Calculated properties

- C1 Ge2 Sn2 [Cm, monoclinic], (010) slab, 5.9 Å film: r²SCAN IP 4.51 eV
- Ag3 Li1 [I4/mmm, tetragonal], (100) slab, 3.9 Å film: PBE+D4 vacuum work function 4.04 eV
- rock-salt scandium phosphide [Fm3̄m, cubic], (001) slab, 10.6 Å film: LDA vacuum work function 4.65 eV
- silicon disulfide, nanosheet: HSE06 theoretical energy gap 4.61 eV
- Si5 Sn1 [P3m1, trigonal], (112̄0) slab, 7.9 Å film, hydrogen-capped: HSE06 electron affinity 3.28 eV
- Al1 As6 Ga1 In4 [Cm, monoclinic], (010) slab, 18.9 Å film: r²SCAN IP 5.07 eV
- Cd1 Cu1 Mg1 O4 Zn1 [Pm, monoclinic]: PBEsol DOS near EF (about ±0.4 eV) 0.346 states/eV per atom, spin polarization around the Fermi energy -61.28 %, maximum local spin moment 0.567 μ_B, ΔH_mix relative to MgCdZn₂O₄ (Pm) and MgCdCu₂O₄ (Pm) 17.59 meV atom⁻¹
- TaNbC2 [R-3m], V substituting for Ta, 1 in 7: PBEsol energy of substitution 0.57 eV
- Al1 As2 B1 [R3m, rhombohedral]: PBE theoretical widest gap in the density of states around EF 0.389 eV, theoretical occupied-unoccupied gap 0.389 eV
- S3 Te2 Zn5 [C2, monoclinic]: r²SCAN electron band mass 0.16 mₑ
- Al4 As1 Ga1 P4 [Cm, monoclinic]: PBE shortest interatomic distance d_min 2.380 Å
- GeSiCSn [P3m1], (11-20) surface, 3.7 Å film: LDA (remark: doubtful: it includes the strain energy of another functional's geometry) specific surface energy 0.86 J m⁻²
- M'-type yttrium tantalate, neutral Li interstitial, 24-atom cell: PBEsol (remark: doubtful: the moment doesn't fit the electron count, so bands are partly filled on this k-mesh) net spin magnetisation per cell 0.647 μ_B, maximum local spin moment 0.183 μ_B
- Al1 In1 N5 Sc3 [R3m, rhombohedral]: PBEsol formation energy per atom -1.44 eV per atom
- Co2 Cu3 Ir1 Mo1 W1 [Pm, monoclinic]: r²SCAN DOS near EF (about ±0.4 eV) 0.822 states/eV per atom, ΔH_mix relative to WMoIrCo₅ (Amm2) and WMoIrCu₅ (Amm2) 59.09 meV atom⁻¹
- As2 Ga3 P1 [Pmn2₁, orthorhombic], (100) slab, 5.9 Å film: WC (remark: doubtful: it includes the strain energy of another functional's geometry) specific surface energy 0.77 J m⁻²
- Ba2 Cu1 O3 [Immm, orthorhombic], (100) slab, 7.6 Å film: SevenNet-l3i5 (machine-learned potential) specific surface energy 0.85 J m⁻²
- GaAl2As3 [I-4m2], (100) surface, 4.0 Å film: PBEsol average distance from each atom to its closest neighbor 2.404 Å, separation of the film's two opposite outermost atomic planes 2.925 Å, shortest interatomic distance d_min 2.397 Å
- Cd1 Cl4 Mg1 [P2/c, monoclinic], nanosheet, 2 layers: PBE0@PBE theoretical energy gap 6.33 eV
- hexagonal close-packed ruthenium metal, (101̄0) slab, 9.3 Å film: PBE vacuum work function 4.74 eV [experiment: work function 4.6 eV (single crystal, (10-10) face, recommended from several methods)]
- Se4 Sn1 V1 [P2/m, monoclinic], nanosheet, 1 layer: PBE+D3(BJ) energy of cleavage 0.48 J m⁻²
- CdHgS2 [P3m1], (11-20) surface, 8.4 Å film: r²SCAN IP 6.19 eV
- Mo1 Se1 Te1 [P3̄m1, trigonal], nanosheet, 2 layers: vdW-DF-cx theoretical direct band gap 1.291 eV
- Si6 Ta2 V1 [C222, orthorhombic]: PET-MAD-S 1.6 (machine-learned potential) volume per atom 13.7 A^3/atom